First-principles data

| Crystal | System | Functional | Remark | Nuclear quadrupole interaction constant C_Q(¹¹⁵In) [MHz] |
|---|---|---|---|---|
| a-InGaZnO4 (cooling rate 3 K/ps) | In atom (bonded to 5 O at 2.05 to 2.35 Å), defect-free, melt-quenched sample 5 | LAK on r2SCAN geometries | such values missed their lab check, which had only other elements; a learned potential made the glass | -294 |